First-principles data

Q: What does AM05+SOC give for cubic GaRu<sub>3</sub> (Pm-3m) (cell parameters taken from Fe<sub>3</sub>Ga)?
A: The calculated E<sub>gap</sub> is 0.00 eV.

Task: estimate the PET-OMAD-S (machine-learned potential) result for monoclinic Mo<sub>2</sub>W<sub>2</sub>P<sub>5</sub>As<sub>3</sub> (Cm) (pressurized to 1.5 GPa).
Answer: cell volume per atom 15.2 A^3/atom

Q: What does DFT-r2SCAN give for triclinic Pd<sub>2</sub>IrGe<sub>4</sub> (P-1)?
A: The DOS near E<sub>F</sub> (about ±0.2 eV) is 0.301 states/eV per atom.

Q: What does DFT-r2SCAN give for orthorhombic CuW<sub>9</sub> (Cmmm)?
A: The mass density is 18.29 g/cc, the ⟨d<sub>NN</sub>⟩ is 2.695 Å, the cell parameter a is 3.184 Å, the unit-cell parameter b is 4.431 Å, the lattice constant c is 22.12 Å and the average nearest-neighbor distance at the 14-coordinate W site is 2.914 Å.

Q: What does DFT-HSE06 give for orthorhombic SnGeSeTe (Pmmm) (pressurized to 2 GPa)?
A: The calculated E<sub>gap</sub> is 0.00 eV.

Task: estimate the optPBE-vdW result for hexagonal MnHf<sub>6</sub>AsP (P-6) (magnetic moments reversed on every other (10-10) plane) (remark: doubtful: it includes the strain energy of another functional's geometry).
Answer: total energy relative to the ferromagnetically initialized calculation 11.49 meV per Mn atom

Task: estimate the DFT-r2SCAN result for double perovskite IrCaSr<sub>2</sub>O<sub>6</sub> (remark: not the ground state).
Answer: cell parameter a 5.751 Å, unit-cell parameter b 5.856 Å, lattice constant c 9.968 Å, mass density 6.074 g/cc, ⟨d<sub>NN</sub>⟩ 2.082 Å and angle between the a and c axes of the conventional cell 124.9 deg

Q: What does GAM give for IrCo2NiGa4 (R-3m)?
A: The cell volume per atom is 12.7 A^3/atom.

Q: What does DFT-HSE06 give for trigonal Sn<sub>3</sub>P<sub>2</sub>Se<sub>6</sub> (P-3)?
A: The calculated minimum direct band gap is 1.095 eV.

Q: What does OFR2 give for tetragonal Al<sub>4</sub>Co<sub>2</sub>NbTa (P-4m2)?
A: The cell volume per atom is 14.3 A^3/atom.

Task: estimate the PET-MAD-S 1.6 (machine-learned potential) result for tetragonal Mo<sub>3</sub>B<sub>2</sub> (P4/mbm).
Answer: cell volume per atom 11.4 A^3/atom

Task: estimate the SevenNet-0 (machine-learned potential) result for orthorhombic Ni<sub>6</sub>PdPt<sub>2</sub>Fe<sub>3</sub> (Pmm2) (pressurized to 10 GPa).
Answer: cell volume per atom 11.6 A^3/atom

Task: estimate the DFT-PBEsol result for hexagonal Co<sub>7</sub>Hf (P-6m2).
Answer: cell volume per atom 11.4 A^3/atom

Q: What does DFT-r2SCAN give for monoclinic BaSiP<sub>2</sub>O<sub>8</sub> (C2/m) ((001) plane strained biaxially by -2.4%)?
A: The cell volume per atom is 12.0 A^3/atom.

Task: estimate the r2SCAN+SOC result for tetragonal Cu<sub>4</sub>U<sub>2</sub>P<sub>5</sub> (I4/mmm).
Answer: DOS near E<sub>F</sub> (about ±0.4 eV) 0.560 states/eV per atom, maximum atom-resolved spin moment 1.670 μ_B and largest orbital moment magnitude on any atom 1.133 μ_B

Q: What does Hartree-Fock give for tetragonal SnBr<sub>2</sub> (P4<sub>2</sub>/mnm) (remark: doubtful: it includes the strain energy of another functional's geometry)?
A: The structural energy difference relative to the Pnma form is 1.04 meV per atom.

Task: estimate the DFT-PBEsol result for monoclinic Al<sub>5</sub>Ni<sub>2</sub>Ti (P2/m).
Answer: cell volume per atom 14.0 A^3/atom

Q: What does DFT-HSE06 give for Zr2IrGa3 (R-3m)?
A: The calculated E<sub>gap</sub> is 0.00 eV.

Task: estimate the MN12-L result for hexagonal La<sub>2</sub>O<sub>3</sub> (P-3m1).
Answer: calculated minimum direct band gap 4.030 eV
When La2O3 (C-form, Ia-3) is measured, the optical gap is 5.6 eV (film, onset of strong absorption, UV absorption edge).

Q: What does DFT (LDA) give for PdCu2Te6 (P-31m) (+1% biaxial strain in the (0001) plane)?
A: The DOS near E<sub>F</sub> (about ±0.2 eV) is 0.539 states/eV per atom.

Task: estimate the vdW-DF-cx result for monoclinic YAsO<sub>4</sub> (P2<sub>1</sub>/c).
Answer: orientationally averaged effective hole mass (harmonic average) 1.338 m₀

Task: estimate the AM05 result for Ba4SiGe3 (Cm).
Answer: DOS near E<sub>F</sub> (about ±0.2 eV) 0.352 states/eV per atom

Q: What does SevenNet-l3i5 (machine-learned potential) give for tetragonal Ni<sub>4</sub>Y<sub>2</sub>MgSi<sub>3</sub> (P-4m2) ((110) plane strained biaxially by +1%)?
A: The cell volume per atom is 15.7 A^3/atom.

Q: What does DFT (LDA) give for ScOI (C2/m)?
A: The orientationally averaged effective hole mass (harmonic average) is 0.708 m₀.